Simulation summary

According to GGA-PBE, GeY₂S₄ in I4̄m2 (uniaxial strain ε = +2.25% along [001]) has a computed band gap of 1.2 eV.
According to GGA-PBE, a free-standing 2D crystal of GeS (biaxially strained in plane by -0.5%) has a computed band gap of 1.6 eV.